- W5SrGe3 in P-1, triclinic: DFT-r2SCAN magnetic moment 0.00 μB per atom
- Ru8Sr7O24 in P4/mmm, tetragonal: DFT-r2SCAN (remark: the magnetic order is undecided) magnetic moment 0.46 μB per atom
- ordered Cs0.75Li0.25Ge in Pnma, orthorhombic: DFT-r2SCAN magnetic moment 0.00 μB per atom
- VMo2O6 in P42/mnm: r²SCAN+U magnetic moment 0.56 μB per atom